Calculated properties

* Zr2AgAl2 in P4/mbm: EAM (force field) (remark: doubtful: it relaxed to a cell whose proportions differ from the given one's by over 8%) elastic constant C11 88.67 GPa, elastic constant C12 94.46 GPa, elastic constant C13 98.24 GPa, elastic constant C33 113.9 GPa, elastic constant C44 40.86 GPa
* La3W2N6 in I4/mmm: DFT (PBEsol) (remark: doubtful: the cell is unstable against strain in DFT) elastic constant C11 65.24 GPa, elastic constant C12 484.5 GPa, elastic constant C13 104.0 GPa, elastic constant C33 272.8 GPa, elastic constant C44 69.50 GPa
* SrCo2N2 in I4/mcm: MACE-MPA-0 (machine-learned potential) (remark: doubtful: the cell is unstable against strain in DFT) elastic constant C11 165.2 GPa, elastic constant C12 223.2 GPa, elastic constant C13 24.11 GPa, elastic constant C33 75.33 GPa, elastic constant C44 8.60 GPa
* Au2SnSb2 in R-3m: PET-OMat-S (machine-learned potential) elastic constant C11 103.2 GPa, elastic constant C12 51.30 GPa, elastic constant C13 66.52 GPa, elastic constant C33 70.20 GPa, elastic constant C44 20.25 GPa
* ZrPd2Ag in P4/mmm: SevenNet-0 (machine-learned potential) elastic constant C11 132.5 GPa, elastic constant C12 135.2 GPa, elastic constant C13 89.53 GPa, elastic constant C33 163.8 GPa, elastic constant C44 26.61 GPa
* K2Na2OBr2 in I4/mmm: MACE-MPA-0 (machine-learned potential) elastic constant C11 30.85 GPa, elastic constant C12 5.20 GPa, elastic constant C13 12.34 GPa, elastic constant C33 54.84 GPa, elastic constant C44 -25.58 GPa, highest zone-centre vibration of the computed cell 393.6 cm⁻¹
* Ti3Cu4Al2 in P-3m1: EAM (force field) elastic constant C11 118.6 GPa, elastic constant C12 55.44 GPa, elastic constant C13 30.04 GPa, elastic constant C33 136.2 GPa, elastic constant C44 11.65 GPa
* Ba2AgSbO6 in I4/m: MACE-MPA-0 (machine-learned potential) elastic constant C11 163.1 GPa, elastic constant C12 56.44 GPa, elastic constant C13 54.32 GPa, elastic constant C33 104.2 GPa, elastic constant C44 -118.8 GPa